When CuCoNiGe2 [Pm] (4 + 4 superlattice) is calculated with PBE (remark: doubtful: the result may have an error that comes from the set-up or the analysis), the average bond length from Co to its 10 closest atoms is 2.491 Å and the average bond length from Ni to its 10 closest atoms is 2.506 Å.

We ran PBE on Co2Ni2Si3Ge [P1] (2 + 2 superlattice) and found that its average bond length from Co to its 10 closest atoms is 2.499 Å.